First-principles data

When an O vacancy with added H and F near the a-HfO₂/a-SiO₂ interface (1.2 Å into the amorphous HfO2 from interface 1) is calculated with r2SCAN (remark: one site in one model; a metastable level in HSE06; the same calculation in HSE06 missed its lab check), the (+2/+1) charge transition level above the VBM of amorphous HfO₂ is 3.75 eV and the (+1/0) charge transition level above the VBM of amorphous HfO₂ is 1.15 eV.